Computed values

r²SCAN+rVV10 predicts that a CuInP2S6-type monolayer of CuSbP2S6 (uniform polarization reversal at fixed lattice, starting with the dipole pointing up, s is the path length over all atoms) (remark: not checked against measurements) has a change in electrostatic potential from the vacuum below to the vacuum above at s = 0.32 Å along the path of 0.23 V, a change in electrostatic potential from the vacuum below to the vacuum above at s = 0.69 Å along the path of 0.20 V, a change in electrostatic potential from the vacuum below to the vacuum above at s = 1.06 Å along the path of 0.13 V, a change in electrostatic potential from the vacuum below to the vacuum above at s = 1.45 Å along the path of 0.06 V, a change in electrostatic potential from the vacuum below to the vacuum above at s = 1.71 Å along the path of 0.06 V and a change in electrostatic potential from the vacuum below to the vacuum above at s = 2.08 Å along the path of 0.00 V.